Computed values

## Mn3Ir2Al3 (P-6m2), Zn substituting for Al (9-fold site), 16.7% Zn
TPSS results
remark: doubtful: the average over energy may be far from the value at the Fermi level itself, and can even change the other way
spin polarisation near the Fermi level: 0.22 %

## RuB2 (Pmmn), P substituting for B, 1 in 16
DFT-r2SCAN results
remark: doubtful: it includes the strain energy of another functional's geometry
substitution energy: 1.50 eV

## 4H-NbSe2 (P-6m2), sheet, 2 layers
DFT-r2SCAN results
density of states within about 0.2 eV of the Fermi level: 0.841 states/eV per atom

## SnPS3 (Pc), neutral V_Sn defect (9-fold site), 40-atom cell, from the pure elements
DFT (LDA) results
remark: doubtful: it includes the strain energy of another functional's geometry
formation energy: 2.56 eV

## Ni2YB2C(100) surface (I4/mmm), 7.1 Å film
DFT-PBE results
mean distance to the nearest neighbour: 1.835 Å
distance between the film's outermost nuclei: 5.510 Å
shortest distance between two atoms: 1.458 Å

## Al5Cu3Ni2 (Cm), Co_Ni defect (12-fold site), 16.7% Co
DFT-r2SCAN results
density of states within about 0.4 eV of the Fermi level: 0.310 states/eV per atom

## IrTiO4(010) surface (P2_1/c), 9.7 Å film
PBE+U results
ionization energy: 6.16 eV

## In3AlSb2As2 (Cmm2)
DFT-PBE results
remark: doubtful
elastic Debye temperature: 224.1 K

## ordered Mg0.5Zn0.5O(110) surface (P4/mmm), 10.5 Å film
DFT (LDA) results
surface energy: 1.01 J/m2

## NbTaCN(010) surface (Cm), 4.5 Å film
DFT (LDA) results
remark: doubtful: it includes the strain energy of another functional's geometry
surface energy: 3.36 J/m2

## V3B2(100) surface (P4/mbm), 8.5 Å film
DFT-PBEsol results
work function: 4.21 eV

## Ta2MgO6(110) surface (Pmn2_1), 8.9 Å film
DFT-PBEsol results
surface energy: 1.48 J/m2

## NiPtSi2 (P4mm), Pb_Pt defect, 12.5% Pb
DFT (LDA) results
density of states within about 0.4 eV of the Fermi level: 0.399 states/eV per atom

## CdI2-type NiTe2(10-11) surface, 11.1 Å film
DFT-PBEsol results
density of states within about 0.2 eV of the Fermi level: 0.518 states/eV per atom

## GeSi5N8 (I-4), neutral H interstitial, 28-atom cell, from the pure elements
DFT-r2SCAN results
remark: doubtful: it includes the strain energy of another functional's geometry
formation energy: 3.04 eV

## Bi2O2Te (I4/mmm)
DFT-PBE results
density of states within about 0.2 eV of the Fermi level: 0.033 states/eV per atom

## Zr4N4Cl3Br, nanosheet
DFT-PBE results
calculated band gap: 1.86 eV

## ordered Sn0.5Ge0.25Si0.25(11-20) surface (R3m), 8.6 Å film, hydrogen-capped
optB86b-vdW results
electron affinity: 3.70 eV

## BaSrCl4 (P4/mmm), (101) surface, 16.3 Å film
DFT-PBEsol results
ionization energy: 7.12 eV

## In4AlAs5 (R3m), (11-20) surface, 6.5 Å film
PET-OMAD-S (machine-learned potential) results
surface energy: 0.58 J/m2

## FeCoB (Fmmm)
DFT-PBEsol results
net magnetic moment: 0.95 μB/atom

## HgAuAgSiTe4 (I-4)
PET-OMAD-S (machine-learned potential) results
bulk modulus: 49 GPa

## Ni2FeMn(110) surface (Pmmm), 8.0 Å film
DFT-PBEsol results
remark: not the ground state
density of states within about 0.2 eV of the Fermi level: 1.186 states/eV per atom
spin polarisation near the Fermi level: -17.79 %
largest spin moment on one atom: 3.448 μB

## VWNbTaO8 (Pm)
DFT (LDA) results
density of states within about 0.4 eV of the Fermi level: 0.508 states/eV per atom
spin polarisation near the Fermi level: 23.51 %
largest spin moment on one atom: 1.025 μB
energy of mixing from Nb2WVO8 and Ta2WVO8 in the P2/m structure: -2.041 meV/atom

## Ga (Cmce), Ge substituting for Ga, 1 in 32
DFT-PBEsol results
remark: doubtful
density of states within about 0.4 eV of the Fermi level: 0.241 states/eV per atom

## ordered WSi0.5Ge0.5 (Pmm2), neutral V_Si defect, 32-atom cell, from the pure elements
DFT-PBE results
formation energy: 3.30 eV

## TiMoN (I41md)
DFT-PBEsol results
volume: 11.8 Å³/atom

## HfZr3Si3Ge (Pm)
SCAN results
density of states within about 0.4 eV of the Fermi level: 0.283 states/eV per atom

## Ga2Al4Se3S3, nanosheet
DFT-PBE results
mean distance to the nearest neighbour: 2.371 Å
height between the outermost atoms: 5.049 Å
lattice constant a: 3.703 Å
mean distance from Ga to its 4 nearest neighbours: 2.454 Å
mean distance from Al to its 4 nearest neighbours: 2.448 Å

## W6PS5Se6, nanosheet, middle pair
DFT-PBE results
interaction energy of the pair (negative for attraction): -0.040 eV

## PbZrBa2O6 (P4/mmm), F_O defect (next to 2 Pb), 1 in 24
DFT-PBE results
calculated widest gap near the Fermi level: 0.975 eV
calculated gap between filled and empty levels: 0.000 eV

## Sc4AlN5 (C2/m), (100) surface, 18.0 Å film
DFT-PBEsol results
surface energy: 3.60 J/m2